Q: What does rev-vdW-DF2 give for dmpd adsorbed on Ru(10-15) (dmpd: 2,4-dimethylpentadienyl) (remark: this method missed its lab check)?
A: The energy of formation from CH4(g) and H2(g) is 3.17 eV.

Q: What does DD-PBE0 give for N_O in a-InGaZnO4 (cooling rate 270 K/ps) (O site with initial bond lengths O–Zn 2.00 and 2.00 Å, O–In 2.09 Å, O–Ga 2.26 Å, Fermi level at the CBM, chemical potentials from ½N2 and ½O2) (remark: a learned potential made the glass; not checked against measurements, and a related check on crystals missed; a single hole may be bound too weakly; one site in one model)?
A: The formation energy in charge state 0 is 4.31 eV.